Simulation summary

PBEsol run on BeNa2GeSe4 (I-4, tetragonal), neutral selenium-on-sodium antisite (SeNa) (site 2 of 2), 32-atom supercell, referenced to the pure elements (remark: doubtful) finished: formation energy E_f = 3.44 eV